Simulation summary

YNi6As4 in #187; DFT-r2SCAN; mean interband ε2 from 800 to 2500 nm: 37
Pd8Ag2Al in #12; DFT-r2SCAN; mean interband ε2 from 800 to 2500 nm: 47
C14 NdRe2; DFT-r2SCAN; mean interband ε2 from 800 to 2500 nm: 70
Zr6IrAl2 in #189; DFT-r2SCAN; mean interband ε2 from 800 to 2500 nm: 31
Ti2CuGa3 in Fmmm; DFT-r2SCAN; mean interband ε2 from 800 to 2500 nm: 32
RhPd3Zn4 in #47; DFT-r2SCAN; mean interband ε2 from 800 to 2500 nm: 22
Ca2CoIr3 in #166; DFT-r2SCAN; mean interband ε2 from 800 to 2500 nm: 50
Ca2PtAl4Ge2 in #139; DFT-r2SCAN; mean interband ε2 from 800 to 2500 nm: 12
MgHf3Ru4 in #123; DFT-r2SCAN; mean interband ε2 from 800 to 2500 nm: 13
Y2Ru2B2C in #12; DFT-r2SCAN; mean interband ε2 from 800 to 2500 nm: 18
CaCu8As4 in I4/m; DFT-r2SCAN; mean interband ε2 from 800 to 2500 nm: 19
CuAg2 in #139; DFT-r2SCAN; mean interband ε2 from 800 to 2500 nm: 3.9